platinum monosilicide (Pnma), interstitial Pt; r²SCAN + defect scattering theory (remark: not checked against measurements; the crystal distorts easily, so it may depend on the cell; may depend on the cell's size; may not be converged with the cell's size); residual resistivity in the dilute limit (averaged over directions) 25.3 μΩ cm per at.%